r2SCAN+rVV10 predicts that a single Ir adatom on monolayer MoTe2 has an adatom–Te bond length (shortest) at the lowest-barrier diffusion transition state of 2.46 Å, a height above the topmost atom of the clean surface at the saddle point of the lowest-barrier hop of 1.32 Å, a q_Bader at the saddle point of the easiest hop of -0.37 e and an adatom spin moment magnitude (Hirshfeld) at the lowest-barrier hopping saddle point of 0.70 μ_B.